HSE06 on r2SCAN geometries predicts that an O atom (bonded to 3 In and 1 Zn; 2.58 Å from the defect) at an O vacancy (charge +2; the missing O was bonded to 3 In; nearest metals In at 2.2 Å, In at 2.3 Å, In at 2.6 Å, Ga at 3.3 Å and Zn at 3.7 Å) in low-density a-InGaZnO4 (ρ = 4.75 g/cm³) (remark: such values missed their lab check; a learned potential made the glass; includes a lasting rearrangement of the glass; the sign means little, as η is near 1) has an oxygen-17 quadrupolar coupling C_Q of 1.90 MHz.